copper cluster (n = 6) on a bare InP(110) substrate, most stable flat-lying geometry / r²SCAN+rVV10 (remark: may include a change of the surface itself; an atom lies within the surface; the flat form isn't level) / net Bader charge of the cluster 1.06 e / cluster adhesion energy referenced to the unrelaxed gas-phase cluster in its supported shape (positive means bound) 12.73 eV